Calculated properties

| crystal | space group | theory | remark | result |
|---|---|---|---|---|
| Hf7ZrO16 | P1 | r²SCAN | - | lattice thermal conductivity along a at 300 K by the Boltzmann equation in r2SCAN 9.38 W/(m K); lattice thermal conductivity along b at 300 K by the Boltzmann equation in r2SCAN 9.23 W/(m K); lattice thermal conductivity along c at 300 K by the Boltzmann equation in r2SCAN 8.26 W/(m K); free path beyond which half of the heat is carried at 300 K by the Boltzmann equation in r2SCAN 61.9 nm; mean lattice thermal conductivity with one isotope of each element at 300 K by the Boltzmann equation in r2SCAN 9.15 W/(m K); share of the heat-carrying phonons' scattering that is by four-phonon collisions at 300 K by the Boltzmann equation in r2SCAN 2.6 % |
| LuMoO4 | P-1 | HSE | - | computed band gap 2.24 eV |
| NaTlS3 | Cmc21 | the Bethe-Salpeter equation for an X-ray absorption spectrum (on r2SCAN's bands) | at one of S's 2 sites | cross-section at the first peak of the S K edge by the Bethe-Salpeter equation 0.29 Mb |
| (110) Zn4B6O13 surface | I-43m | r2SCAN+rVV10 | may be polar | surface energy 1.87 J/m² |